First-principles data

Within PBE0-D3(BJ)/SMD//B3LYP-D4 with no outer waters, the aqueous conversion of [Pb(H2O)6]²⁺ (distorted pentagonal pyramidal, singlet) to [Pb(H2O)5]²⁺ (square pyramidal, singlet) (liquid water as the balancing species) (remark: not checked against measurements) is found to have a standard Gibbs energy change at 25 °C of -6.3 kJ/mol. Within HSE06 on r²SCAN+rVV10 geometries, layered hexagonal (held flat) AlN with Sc on 16.7% of the cation sites (stress-free, one quasi-random Al40Sc8N48 cell) (remark: not checked against measurements) is found to have a valence band top measured from that of the wurtzite phase, using anion alignment of 1.32 eV and a ΔCBM vs. wurtzite, anion alignment of -0.38 eV. Within detailed balance with unit sticking on r²SCAN+rVV10//rev-vdW-DF2, AlHI₂ adsorbed on θ-CuAl₂(001) with Al termination (remark: the same calculation in rev-vdW-DF2 missed its lab check on binding energies) is found to have a log₁₀ of the desorption rate coefficient in s⁻¹ at 200 °C of -4.9, a log₁₀ of the desorption rate coefficient in s⁻¹ at 300 °C of -1.1 and a log₁₀ of the desorption rate coefficient in s⁻¹ at 400 °C of 1.6. Within LDA, ZrO₂ (polar orthorhombic Pca2₁) doped with Bi on 18.8% of the cation sublattice and charge-balanced by vacancies on 4.69% of O sites (no applied stress, random alloy modelled by one Zr₂₆Bi₆O₆₁ SQS, single-domain, axis convention: 1 the longest axis, 3 parallel to P on the fluorite-referenced branch) (remark: not checked against measurements; a more distorted form of the stress-free polar phase is lower) is found to have an elastic stiffness coefficient c44 (Voigt notation) of 70 GPa, an elastic stiffness coefficient c55 (Voigt notation) of 45 GPa and an elastic stiffness coefficient c66 (Voigt notation) of 85 GPa. gaseous Cu(hfac)2 (10 Pa in 100 Pa of N2, hfac: hexafluoroacetylacetonate) was studied in unimolecular rate theory on r²SCAN-D4//PBE0-D3(BJ) (remark: the same calculation in ωB97M-V missed its lab check on main-group rates), where its upper bound on the total one-step unimolecular decomposition rate constant, as log10(k/s⁻¹), at 100 °C equals -16.4, its upper bound on the total one-step unimolecular decomposition rate constant, as log10(k/s⁻¹), at 200 °C equals -9.9, its upper bound on the total one-step unimolecular decomposition rate constant, as log10(k/s⁻¹), at 300 °C equals -5.6, its upper bound on the total one-step unimolecular decomposition rate constant, as log10(k/s⁻¹), at 400 °C equals -2.3 and its minimum possible temperature for the overall single-step unimolecular decomposition rate to reach 0.01 s⁻¹ equals 410 °C. Within r²SCAN+rVV10, SiMe3(OMe) adsorbed on bare α-Al2O3(0001) (coverage 0.73 per nm², reacted: split into SiC3H9O (on Al and O) and CH3 (on Al), 1 Si-C bond opened) (remark: not checked against measurements; other products may be lower) is found to have a reactive adsorption energy relative to the gas-phase molecule (negative = exothermic) of -2.09 eV. A C_Ga center in monoclinic gallia (tetrahedral Ga site, +1 charge state, off-center C, free-carrier scattering neglected, defect concentration 1 × 10²⁰ cm⁻³) was studied in PBEsol (partly with r²SCAN force constants) + T-matrix and Boltzmann transport (remark: the same calculation in r2SCAN missed its lab check on dopants that give free carriers; the defect's scattering is probably a little low), where its mean phonon-defect scattering rate at 1.5 THz (force-constant perturbation only) equals 3.7 ns⁻¹, its mean phonon-defect scattering rate at 2 THz (force-constant perturbation only) equals 12 ns⁻¹, its mean phonon-defect scattering rate at 3 THz (force-constant perturbation only) equals 79 ns⁻¹, its mean phonon-defect scattering rate at 4 THz (force-constant perturbation only) equals 93 ns⁻¹ and its mean phonon-defect scattering rate at 6 THz (force-constant perturbation only) equals 140 ns⁻¹. The reaction La* + 3 F* + 3 SiCl4(g) → La vacancy + LaCl3(g) + 3 SiFCl3(g) at a top La atom (originally bonded to 9 F) on (0001) LaF₃ surface (surface unit cell of 1.33 nm²) was studied in RPBE//r²SCAN+rVV10 (remark: r2SCAN+rVV10 missed its lab check on which materials etch), where its total reaction energy per atom removed equals 1.98 eV. Within RPBE//r²SCAN+rVV10, the reaction BH2* → BH* + H* (decomposition of an adsorbed fragment; the group's H moves to a surface Ge atom that is three or more bonds from its site, and its B atom bonds to a surface Ge atom that is two bonds from its site) at the two atoms of one dimer (Ge-BH2 and Ge-H) on Ge(001)-(2×1), bare except at the reaction site (surface cell area 2.56 nm²) (remark: not checked against measurements; a state with two lone dangling bonds may have a lower, spin-polarized form; the surface rearranged as it relaxed) is found to have an energy of the products relative to the reactants of 0.62 eV. CH₃NHCH(ads) → CH₃NHC(ads) + H(ads) on the Cu(111) surface was studied in r²SCAN+rVV10//rev-vdW-DF2 (remark: not checked against measurements), where its ΔE of reaction with adsorbates at infinite separation equals -0.07 eV. A Taᵢ center in beta-trisilicon tetranitride (charge -2, spin 1/2, about C1 symmetry, nucleus: N with 3 Si at 1.70 to 1.82 Å, 3.25 Å from the atom with the most spin) was studied in DD-PBE0 on HSE06 geometries (remark: a lower, rearranged state exists), where its ¹⁴N isotropic hyperfine coupling constant equals 4.75 MHz, its b(¹⁴N) in A∥ = a + 2b equals 0.83 MHz, its e²Qq/h (¹⁴N) equals -2.08 MHz and its spin density integrated over the atom's Voronoi cell equals 0.026 electrons. Within scalar-relativistic r²SCAN, a single gas-phase pair of neutral Si and Kr atoms (minimum-energy electronic state among those found) is found to have an energy of the next electron configuration found above the lowest at 0.25 Å separation of 0.10 eV, an energy of the next electron configuration found above the lowest at 0.45 Å separation of 0.84 eV, an energy of the next electron configuration found above the lowest at 0.5 Å separation of 0.79 eV, an energy of the next electron configuration found above the lowest at 0.6 Å separation of 0.09 eV, an energy of the next electron configuration found above the lowest at 0.7 Å separation of 0.11 eV and an energy of the next electron configuration found above the lowest at 0.8 Å separation of 0.09 eV. Within binary-encounter-Bethe (BEB) theory on Hartree-Fock orbitals with an ωB97M-V threshold, gaseous CHI2 (name: diiodomethyl radical) (remark: not checked against measurements) is found to have an electron-impact total ionization cross section (TICS) at 50 eV of 12.5 Å², an electron-impact total ionization cross section (TICS) at 70 eV of 12.4 Å², an electron-impact total ionization cross section (TICS) at 100 eV of 11.4 Å², an electron-impact total ionization cross section (TICS) at 200 eV of 8.35 Å², an electron-impact total ionization cross section (TICS) at 500 eV of 4.61 Å² and an electron-impact total ionization cross section (TICS) at 1000 eV of 2.72 Å². The initial uptake of Mo(C6H6)2 after the inhibitor acetylacetone (enol) (100 Pa; a layer with a one-molecule gap in each cell wherever it stays) on uncovered TiN(100) compared with amorphous SiO₂ having an OH density of 4.1 nm⁻² (precursor pressure of 10 Pa) was studied in transition-state theory on optB88-vdW//r²SCAN+rVV10 (no better than guessing on published processes) (remark: r2SCAN+rVV10 missed its lab check on sticking probabilities; first steps on ideal surfaces, not a film's selectivity; one patch of a glass that a learned potential made; the limits are for a further step that takes 1 s or no time; the slab has a lower form; this approach missed its lab check on selectivity; uptake on SiO2 may be too low; uptake on TiN(100) is rough), where its lower limit of log10 of the uptake rate on TiN(100) over that on SiO₂ at 150 °C equals -16.5, its lower limit of log10 of the uptake rate on TiN(100) over that on SiO₂ at 250 °C equals -13.6, its lower limit of log10 of the uptake rate on TiN(100) over that on SiO₂ at 350 °C equals -11.4, its upper limit of lg(R_TiN(100)/R_SiO₂) at T = 150 °C equals -13.2, its upper limit of lg(R_TiN(100)/R_SiO₂) at T = 250 °C equals -7.9 and its upper limit of lg(R_TiN(100)/R_SiO₂) at T = 350 °C equals -4.3. the gas-phase dissociative ionization e⁻ + Ta(OMe) → Ta⁺ + OCH3 + 2 e⁻ was studied in r²SCAN-D4//ωB97X-D3(BJ) (remark: not checked against measurements; an atom's spin-orbit lowering may be too small), where its thermodynamic threshold (T = 0 K) equals 11.54 eV. Within HSE, an As_O center in tetragonal perovskite lead titanium oxide (Wyckoff position 1b, coordinated by 1 Ti at an average distance of 1.76 Å, chemical potentials referenced to the elemental phases (Δμi = 0)) (remark: not checked against measurements) is found to have an E_form (EF at midgap) of 6.24 eV, an energetically most favorable charge state, Fermi level halfway between VBM and CBM of 3 e, an E_form at the VBM (q = +3) of 1.52 eV and an E_form at the VBM (q = -1) of 7.86 eV.